Simulation summary

According to OFR2, TmKO₂ [R3̄m, #166] has a magnetic moment of 0.50 μB/atom.

According to GGA-PBEsol, In₅CuPd₄ [P3m1, #156] ((0001)-plane biaxial strain: +1%) has a density of states within about 0.2 eV of the Fermi level of 0.431 states/eV per atom, an energy relative to the unstrained cell of 0.818 meV/atom and a mean in-plane stress, positive in tension of 0.819 GPa.

At the PET-OMat-S (machine-learned potential) level, CrAs₂Se₆ [R3, #146] (remark: doubtful: it includes the strain energy of another functional's geometry) shows a formation energy of -0.07 eV/atom.

At the GGA-PBEsol level, V₂Al₂BaO₈ [P3̄, #147] (constrained to the BaAl₂Zr₂O₈ lattice) shows a computed band gap of 0.00 eV.

According to PET-OMAD-S (machine-learned potential), Hg2Sn2STe3 [Pmmm] has a formation energy of -0.21 eV/atom.

According to GGA-PBEsol, MgBa₂SeO₆ [Fm3̄m, #225] ((001)-plane biaxial strain: -2.4%) has an onset of strong absorption (10 per μm) of 5.692 eV, a reflectance at 589 nm of 14.84 %, a refractive index at 589 nm of 2.234, an extinction coefficient at 589 nm of 0.183, a refractive index at 193 nm of 2.503 and an extinction coefficient at 193 nm of 0.478.

At the SevenNet-0 (machine-learned potential) level, SnCo [Pm3̄m, #221] (constrained to the CoAl lattice) shows a longitudinal speed of sound in a polycrystal of 6.866 km/s, a transverse speed of sound in a polycrystal of 3.228 km/s and an elastic Debye temperature of 477.4 K.

According to GGA-PBEsol, CrZrGe [I4/mmm, #139] (constrained to the ZrVGe lattice) has a magnetic moment of 0.04 μB/atom.